Simulation summary

compound	space group	functional	remark	result
Ni3 Sc3 Y2	No. 57	r²SCAN	the magnetic order is undecided	net moment 0.12 μB/atom
B2 N1 O5 Si1 Y1	No. 2	r²SCAN	-	volume 8.4 Å³/atom
Bi1 O1 S2 Y1	No. 129	vdW-DF3-opt2	-	volume 21.3 Å³/atom
Ba3YWAs5	P-1	r²SCAN	-	volume 31.4 Å³/atom